First-principles data

* Ca6SnO8 (Fm-3m, No. 225): hybrid DFT (HSE06) computed widest gap near the Fermi level 4.862 eV, computed gap between filled and empty levels 4.862 eV